V2O3 (C2/c): theory against experiment

Cohesive energy. Calculations give 6.22 eV/atom with r²SCAN. In the lab it is 6.1761 eV per atom (monoclinic, 0 K).